Computed values

We ran r2SCAN-L on PtGeSe2Te2 in P-1 (remark: doubtful: it includes the strain energy of another functional's geometry) and found that its energy of mixing ΔE_mix (reference states: PtSeTe and GeSeTe, both in space group P21/m) is 19.54 meV per atom.